We ran r2SCAN+rVV10 on YPSe₃S (P-1) (for T = 300 K) and found that its phonon thermal conductivity along the a axis is 1.4 W/(m·K), its lattice contribution to the b-axis thermal conductivity is 0.96 W/(m·K) and its κ_L,c is 0.47 W/(m·K).